## CoCl adsorbate on the Si termination of CoSi2(111) with an existing CH3 adlayer (5.4 CH3 nm⁻²), surface cell area 1.12 nm²
rev-vdW-DF2 results
remark: the surface itself rearranges
d_min(Co–Si), adsorbate Co to surface Si: 2.20 angstrom
shortest bond from adsorbate Co to surface Co: 2.50 angstrom
d_min(Cl–Si), adsorbate Cl to surface Si: 2.28 angstrom
cobalt–chlorine bond length in the adsorbate: 2.36 angstrom